First-principles data

At the r2SCAN+rVV10 level, CaIn$_2$ [No. 194] shows a shear modulus of 36 GPa and a Young's modulus of 86 GPa. At the DFT (r2SCAN) level, CoCu$_3$Ga$_6$ [No. 156] shows a formation energy of -0.13 eV per atom. At the DFT (r2SCAN) level, Heusler CuAuZn2 [Fm-3m] shows a density of 11.48 g/cm³, an energy above competing phases of 15 meV/atom, a cohesive energy of 2.70 eV/atom and a states at Fermi level of 0.23 per eV per atom. At the DFT (r2SCAN) level, ErZr2Sn [Cmcm] shows a density of 7.69 g/cm³, an energy above competing phases of -6 meV/atom and a states at Fermi level of 0.42 per eV per atom. At the r2SCANh level, Ba$_3$SrTi$_4$O$_{12}$ [No. 107] shows a net magnetic moment of 0.00 μB per atom. At the r2SCAN+rVV10 level, Cd2PCl2 [P21/c] shows a formation energy of -0.93 eV per atom. According to DFT (r2SCAN), a (013)-oriented surface of Rb$_2$O$_2$ [No. 71] has a surface energy of 0.27 J/m². According to DFT (r2SCAN), TaNb2W2 [I4/mmm] has a computed band gap of 0.00 eV.